First-principles data

compound & symmetry & case & theory & result \\
\hline
K2Pb2Ge2O7 & P-3 & Ba substituting for K, 1 in 6 & r2SCAN & unit-cell edge length a 5.789 angstrom; lattice parameter c 7.786 angstrom; average distance from the dopant site to its 6 nearest neighbors 2.767 angstrom; atomic volume change ΔΩ/Ω$_{0}$ -1.500 % \\
monoclinic ordered Sn$_{0.25}$Ge$_{0.75}$ & Cm, No. 8 & boron at the germanium position (BGe) (site 10 of 12), substitution level 1/36 & PBEsol & D(E) averaged from about 0.4 eV below to about 0.4 eV above E$_{F}$ 0.112 states/eV per atom \\
Nb6CN2 & - & (10-10) film, about 9 Å thick (on the ordered crystal's own axes), with W for the outermost Nb & r2SCAN & electron work function 4.40 eV \\
(100) monoclinic MoNbW$_{4}$ surface & C2/m, No. 12 & 15.5 Å thick layer & LDA & D(E) averaged from about 0.2 eV below to about 0.2 eV above E$_{F}$ 0.608 states/eV per atom \\